First-principles data

We ran LDA on a (110)-oriented ScNbRuRh surface [F-43m] (6.7 Å film) and found that its vacuum work function is 4.11 eV.